Calculated properties

YScV2O8 in I-4m2; r²SCAN; density: 4.002 g/cm³; mean distance to the nearest neighbour: 1.796 Å; lattice constant a: 6.977 Å; lattice constant c: 6.202 Å; mean distance from Y to its 8 nearest neighbours: 2.343 Å; mean distance from Sc to its 8 nearest neighbours: 2.277 Å
CaZrN₂ in R3̄m; r²SCAN; density: 4.961 g/cm³; mean distance to the nearest neighbour: 2.318 Å; lattice constant a: 3.314 Å; lattice constant c: 16.82 Å; mean distance from the Zr site to its 6 nearest neighbours: 2.259 Å
VReSb₄ in Cm; r²SCAN; density: 9.585 g/cm³; mean distance to the nearest neighbour: 2.751 Å; lattice constant a: 9.975 Å; lattice constant b: 3.594 Å; lattice constant c: 8.108 Å; β of the conventional cell: 120.3 °
Ir₅Ru₃ in P4/mmm; r²SCAN; density: 18.84 g/cm³; mean distance to the nearest neighbour: 2.680 Å; lattice constant a: 2.699 Å; lattice constant c: 15.31 Å; mean distance from the Ru site to its 12 nearest neighbours: 2.691 Å
TlCu₃O₂ in P2, under 20 GPa pressure; r²SCAN; density: 10.03 g/cm³; mean distance to the nearest neighbour: 1.997 Å; change in volume: -26.80 %
Y₄Sc₂C₃ in C2/m; r²SCAN; density: 4.150 g/cm³; mean distance to the nearest neighbour: 2.366 Å; lattice constant a: 6.089 Å; lattice constant b: 10.58 Å; lattice constant c: 6.262 Å; β of the conventional cell: 107.2 °
Ti₂W₂C₃ in C2/m; r²SCAN; density: 10.54 g/cm³; mean distance to the nearest neighbour: 2.097 Å; lattice constant a: 10.06 Å; lattice constant b: 3.038 Å; lattice constant c: 5.249 Å; β of the conventional cell: 101.2 °
MgHfO₃ in R3̄; r²SCAN; density: 7.266 g/cm³; mean distance to the nearest neighbour: 2.033 Å; lattice constant a: 5.303 Å; lattice constant c: 14.12 Å; mean distance from the Mg site to its 6 nearest neighbours: 2.135 Å
BeMg₃Te₂S₂ in Cm; r²SCAN; density: 3.307 g/cm³; mean distance to the nearest neighbour: 2.414 Å; lattice constant a: 13.96 Å; lattice constant b: 4.092 Å; lattice constant c: 7.182 Å; β of the conventional cell: 100.9 °
Co₂Mn₃O₈ in P6₃mc; GGA-PBEsol (remark: not the ground state); density: 5.600 g/cm³; mean distance to the nearest neighbour: 1.871 Å; lattice constant a: 5.632 Å; lattice constant c: 8.864 Å; mean distance from Co to its 4 nearest neighbours: 1.888 Å [expt.: Co2Mn3O8 (orthorhombic, Pmn21): density 5.13 g/cm³]
SrGeNb₂O₈ in C2/m; r²SCAN; density: 4.375 g/cm³; mean distance to the nearest neighbour: 1.899 Å; lattice constant a: 8.682 Å; lattice constant b: 5.801 Å; lattice constant c: 7.147 Å; β of the conventional cell: 91.41 °
SrCa5S6 in C2/m; r²SCAN; density: 2.786 g/cm³; mean distance to the nearest neighbour: 2.837 Å; lattice constant a: 7.052 Å; lattice constant b: 12.21 Å; lattice constant c: 7.050 Å; β of the conventional cell: 109.5 °
Be4GeSn in R-3m; r²SCAN; density: 4.334 g/cm³; mean distance to the nearest neighbour: 2.356 Å; lattice constant a: 3.933 Å; lattice constant c: 19.52 Å; mean distance from the Be site to its first shell of neighbours: 2.555 Å
rock-salt SnTe, -2.25% uniaxial deformation along [001]; GGA-PBEsol; density: 6.743 g/cm³; mean distance to the nearest neighbour: 3.072 Å; shortest distance from Te to its first shell of neighbours: 3.072 Å; longest distance from Te to its first shell of neighbours: 3.142 Å; mean transverse strain: 0.002 % [expt.: unstrained SnTe (rock salt, Fm-3m): density 6.44 g/cm³ (300 K)]
A15 Cr₃Si, (001) in-plane biaxial strain of -1.2%; r²SCAN; density: 6.922 g/cm³; mean distance to the nearest neighbour: 2.288 Å; shortest distance from Si to its first shell of neighbours: 2.474 Å; longest distance from Si to its first shell of neighbours: 2.511 Å; strain normal to the (001) plane: 0.634 % [expt.: unstrained Cr3Si (Pm-3n): density 6.46 g/cm³ (X-ray density)]
bixbyite In2O3 in Ia-3, -1.2% biaxial strain in the (001) plane; r²SCAN; density: 7.125 g/cm³; mean distance to the nearest neighbour: 2.130 Å; shortest distance from In to its first shell of neighbours: 2.124 Å; longest distance from In to its first shell of neighbours: 2.225 Å; strain normal to the (001) plane: 1.195 % [expt.: unstrained In2O3 (cubic bixbyite, Ia-3): density 7.17 g/cm³ (298 K)]
BaCuSiGe₂ in I4mm; r²SCAN; density: 6.086 g/cm³; mean distance to the nearest neighbour: 2.687 Å; lattice constant a: 4.487 Å; lattice constant c: 10.14 Å; mean distance from the Cu site to its 5 nearest neighbours: 2.530 Å
TaTi₂W₃ in Amm2; r²SCAN; density: 14.01 g/cm³; mean distance to the nearest neighbour: 2.724 Å; lattice constant a: 4.534 Å; lattice constant b: 4.523 Å; lattice constant c: 9.575 Å; mean distance from the Ti site to its 14 nearest neighbours: 2.958 Å
GaAl3SbAs3 in Pmm2; r²SCAN; density: 4.241 g/cm³; mean distance to the nearest neighbour: 2.484 Å; lattice constant a: 4.101 Å; lattice constant b: 8.208 Å; lattice constant c: 5.783 Å; mean distance from As to its 4 nearest neighbours: 2.476 Å
CaZn₃Se₃Te in R3m; r²SCAN; density: 4.610 g/cm³; mean distance to the nearest neighbour: 2.509 Å; lattice constant a: 4.201 Å; lattice constant c: 42.47 Å; mean distance from the Ca site to its 4 nearest neighbours: 2.826 Å
Mg₃ZrRh₄ in R3̄m; r²SCAN; density: 7.726 g/cm³; mean distance to the nearest neighbour: 2.678 Å; lattice constant a: 4.451 Å; lattice constant c: 21.64 Å; mean distance from the Zr site to its 8 nearest neighbours: 2.712 Å
ordered HgSe₀.₅Te₀.₅ in I4̄2d; r²SCAN; density: 7.784 g/cm³; lattice constant a: 6.377 Å; mean distance from the Hg site to its 4 nearest neighbours: 2.763 Å
SrPd₂SnP in I4mm; r²SCAN; density: 7.255 g/cm³; mean distance to the nearest neighbour: 2.667 Å; lattice constant a: 4.456 Å; lattice constant c: 10.38 Å; mean distance from the Sn site to its 5 nearest neighbours: 2.667 Å
Cu₂CdTiSTe₃ in Cm; r²SCAN; density: 5.515 g/cm³; mean distance to the nearest neighbour: 2.443 Å; lattice constant a: 8.488 Å; lattice constant b: 8.445 Å; lattice constant c: 7.217 Å; β of the conventional cell: 125.2 °
LuIr in P6₃/mmc; GGA-PBEsol; density: 14.42 g/cm³; mean distance to the nearest neighbour: 2.718 Å; lattice constant a: 4.317 Å; lattice constant c: 5.239 Å; mean distance from the Lu site to its 6 nearest neighbours: 2.816 Å
Pb₄CdSnSe₆ in P3̄m1; HSE; density: 7.614 g/cm³; mean distance to the nearest neighbour: 3.010 Å; lattice constant a: 4.289 Å; lattice constant c: 21.00 Å; mean distance from the Se site to its 6 nearest neighbours: 3.034 Å
LaAs₂O₄I in P4/mmm; r²SCAN; density: 5.996 g/cm³; mean distance to the nearest neighbour: 2.294 Å; lattice constant a: 3.767 Å; lattice constant c: 9.359 Å; mean distance from the As site to its 4 nearest neighbours: 2.068 Å
Sr₂AgMg in P4/mmm; r²SCAN; density: 3.855 g/cm³; mean distance to the nearest neighbour: 3.450 Å; lattice constant a: 3.939 Å; lattice constant c: 8.536 Å; mean distance from the Mg site to its 8 nearest neighbours: 3.637 Å
GaBiSe₄ in Cmmm; r²SCAN; density: 6.042 g/cm³; mean distance to the nearest neighbour: 2.599 Å; lattice constant a: 8.863 Å; lattice constant b: 8.896 Å; lattice constant c: 4.145 Å; mean distance from the Se site to its 3 nearest neighbours: 2.707 Å
Ta2Mo2C3 in R3m; r²SCAN; density: 11.93 g/cm³; mean distance to the nearest neighbour: 2.167 Å; lattice constant a: 3.064 Å; lattice constant c: 30.28 Å; mean distance from the Mo site to its first shell of neighbours: 2.176 Å
Sc₂Nb₂O₇ in C2/m; r²SCAN; density: 4.269 g/cm³; mean distance to the nearest neighbour: 1.965 Å; lattice constant a: 6.206 Å; lattice constant b: 9.017 Å; lattice constant c: 5.497 Å; β of the conventional cell: 101.3 °
ordered Rb₀.₅K₀.₅SbF₄ in C2; r²SCAN; density: 3.829 g/cm³; mean distance to the nearest neighbour: 2.131 Å; lattice constant a: 12.97 Å; β of the conventional cell: 107.8 °; mean distance from the Sb site to its 4 nearest neighbours: 2.016 Å